Calculated properties

aqueous [Cr(C2H4NO2)2(H2O)2]⁺, octahedral, quartet, ligand bound by 2 amine N and 2 carboxyl O; ligand, in any protonation state: glycinate / B3LYP-D4/C-PCM with 12 explicit outer waters / average Cr–O(carboxyl) bond length: 1.965 Å / avg. d(Cr–N_amine): 2.082 Å / ⟨r(Cr–OH2)⟩: 1.998 Å / nHB donated to outer-shell waters: 7 / no. of H-bonds accepted from outer H₂O: 4